Computed values

- La3Mg2Ga [P-3m1]: HSE06 density of states within about 0.2 eV of the Fermi level 0.820 states/eV per atom, shear modulus (Hill average) 26.13 GPa, Young's modulus (Hill average) 64.32 GPa, elastic constant C11 82.22 GPa, elastic constant C12 23.37 GPa, elastic constant C13 13.47 GPa
- platinum digermanide (PtGe₂) [Fm-3m], with the lattice vectors of PtSn₂: WC density of states within about 0.2 eV of the Fermi level 0.546 states/eV per atom
- TaW₂CN₂ [Amm2]: LAK density of states within about 0.2 eV of the Fermi level 0.348 states/eV per atom
- CsKHgF6 [P3m1]: HSE06 (remark: doubtful: the average over energy may be far from the value at the Fermi level itself, and can even change the other way) density of states within about 0.2 eV of the Fermi level 0.879 states/eV per atom
- Sn₄PbGeSi₂ [Cm]: r2SCAN density of states within about 0.2 eV of the Fermi level 0.079 states/eV per atom
- MnCo₂Al intermetallic [Fm-3m]: PBEsol+SOC density of states within about 0.2 eV of the Fermi level 0.548 states/eV per atom, largest spin moment on one atom 2.636 μB, largest orbital moment on one atom, in size 0.015 μB
- yttrium titanium niobium silicide (Y₂TiNbSi₂) [P-4m2]: PBEsol (remark: doubtful: two programs disagree under PBEsol) density of states within about 0.2 eV of the Fermi level 0.883 states/eV per atom, Drude plasma energy (mean over directions) 2.591 eV, Drude plasma energy (in the basal plane) 2.804 eV, resistivity times mean free path, ρλ (mean over directions) 19.43 10⁻¹⁶ Ω m², resistivity times mean free path, ρλ (in the basal plane) 15.92 10⁻¹⁶ Ω m², resistivity times mean free path, ρλ (along c) 34.76 10⁻¹⁶ Ω m²
- IrRu₂ intermetallic [I4/mmm]: optB88-vdW density of states within about 0.2 eV of the Fermi level 0.999 states/eV per atom, mean Fermi velocity 5.556 10⁵ m/s